We ran r2SCAN+rVV10 on dicobalt hexacarbonyl tert-butylacetylene adsorbed on chlorinated monoclinic HfO2(-111), with 2.3 terminal Cl and 6.9 bridging Cl per nm² (coverage 0.76 per nm², intact) and found that its shortest nonbonded distance from adsorbate H to surface Cl is 2.71 Å.

We ran r2SCAN+rVV10 on Ge(100)-(2×1) with one Cl on each dimer atom and adsorbed H2 (coverage 0.78 per nm², intact) and found that its shortest nonbonded distance from adsorbate H to surface Cl is 3.22 Å and its largest change in H-H bond length on adsorption is 0.002 Å.